Computed values

[PBEsol on HSE06 geometries] 3C-silicon carbide [F-43m], N-for-C substitution adjacent to a Si vacancy, 3C, charge state 0, S = 3/2, approx. C_3v symmetry (remark: such values missed their lab check; a state with opposed spins is lower; not HSE06's ground state; not corrected for spin contamination): zero-field splitting D (spin-spin part only) = 1011 MHz, size of the zero-field splitting E (spin-spin part only) = 0.00 MHz